DFT results

## Fe6CoNi2Pd3 in C2/m, monoclinic
EAM (force field) results
average volume per atom: 12.5 Å³/atom

## LiIBr2 in P63/mmc
HSE06 results
calculated E_g^dir: 1.764 eV